At the GGA-PBEsol level, the band of the wag of SiH2 bonded to I and O (one mode per cell) at the reacting site after the step O-H* + SiH2I2 → O-SiH2I* + HI on a-SiO₂ with 4.1 surface OH sites per nm² (cell covering 1.5 square nanometres) (remark: not checked against measurements; one small patch, and a learned potential made the glass; the product may have lower forms; rough, from few k-points) shows an IR intensity per cell summed over both in-plane directions of 430 km/mol. According to r2SCAN+rVV10, the band of the C-H stretch of CH2 bonded to C and N (the higher in wavenumber of 2 such; one mode per cell) at the reacting site after the step Si-H* + Hf(NEtMe)4 → Si-NEtMe* + HfH(NEtMe)3 on dimerized Si(100) slab (2×1 reconstruction, one terminal H per dimer atom) (cell covering 1.2 square nanometres) (remark: not checked against measurements; this method's intensities are noisy on Si and Ge, and weak ones by twofold or more; the product may have lower forms) has an out-of-plane IR intensity per cell of 7.4 km/mol.